Calculations on the gas-phase reaction ZrBr(NMe2)3 → ZrBr(NMe2)2 + NMe2 with PBE0-D3(BJ) yield a Zr-N distance to the leaving ligand in the reactant of 2.019 Å, a total Wiberg-Mayer bond order to the leaving ligand of 1.04, a relaxed force constant of the bond that breaks of 307 N/m, a Bader charge on the leaving ligand in the reactant of -0.54 e and an electronic dissociation energy to unrelaxed fragments of 403 kJ/mol.

With PBE0-D3(BJ), we obtain for the gas-phase reaction Zr(NiPr2)(OMe)3 → Zr(OMe)3 + NiPr2 a Zr-N distance to the leaving ligand in the reactant of 2.038 Å, a total Wiberg-Mayer bond order to the leaving ligand of 0.94, a relaxed force constant of the bond that breaks of 287 N/m, a Bader charge on the leaving ligand in the reactant of -0.57 e and an electronic dissociation energy to unrelaxed fragments of 391 kJ/mol.

Calculations on the gas-phase reaction Zr(OMe)4(NMe3) → Zr(OMe)4 + NMe3 with PBE0-D3(BJ) yield a Zr-N distance to the leaving ligand in the reactant of 2.508 Å, a total Wiberg-Mayer bond order to the leaving ligand of 0.23, a relaxed force constant of the bond that breaks of 63 N/m, a Bader charge on the leaving ligand in the reactant of 0.06 e and an electronic dissociation energy to unrelaxed fragments of 109 kJ/mol.

With PBE0-D3(BJ), we obtain for the gas-phase reaction ZrCl3(NEt2) → ZrCl3 + NEt2 a Zr-N distance to the leaving ligand in the reactant of 1.967 Å, a total Wiberg-Mayer bond order to the leaving ligand of 1.15, a relaxed force constant of the bond that breaks of 366 N/m, a Bader charge on the leaving ligand in the reactant of -0.42 e and an electronic dissociation energy to unrelaxed fragments of 416 kJ/mol.

With PBE0-D3(BJ), we obtain for the gas-phase reaction ZrCp2(NH2)2 → ZrCp2(NH2) + NH2 a Zr-N distance to the leaving ligand in the reactant of 2.080 Å, a total Wiberg-Mayer bond order to the leaving ligand of 0.96, a relaxed force constant of the bond that breaks of 248 N/m, a Bader charge on the leaving ligand in the reactant of -0.62 e and an electronic dissociation energy to unrelaxed fragments of 381 kJ/mol.

With PBE0-D3(BJ), we obtain for the gas-phase reaction ZrCl3(NHMe) → ZrCl3 + NHMe a Zr-N distance to the leaving ligand in the reactant of 1.978 Å, a total Wiberg-Mayer bond order to the leaving ligand of 1.17, a relaxed force constant of the bond that breaks of 355 N/m, a Bader charge on the leaving ligand in the reactant of -0.47 e and an electronic dissociation energy to unrelaxed fragments of 416 kJ/mol.

With PBE0-D3(BJ), we obtain for the gas-phase reaction ZrF4(NH3) → ZrF4 + NH3 a Zr-N distance to the leaving ligand in the reactant of 2.458 Å, a total Wiberg-Mayer bond order to the leaving ligand of 0.29, a relaxed force constant of the bond that breaks of 79 N/m, a Bader charge on the leaving ligand in the reactant of 0.09 e and an electronic dissociation energy to unrelaxed fragments of 118 kJ/mol.

Calculations on the gas-phase reaction Zr(NH2)3(NMe2) → Zr(NH2)3 + NMe2 with PBE0-D3(BJ) yield a Zr-N distance to the leaving ligand in the reactant of 2.029 Å, a total Wiberg-Mayer bond order to the leaving ligand of 1.00, a relaxed force constant of the bond that breaks of 286 N/m, a Bader charge on the leaving ligand in the reactant of -0.57 e and an electronic dissociation energy to unrelaxed fragments of 390 kJ/mol.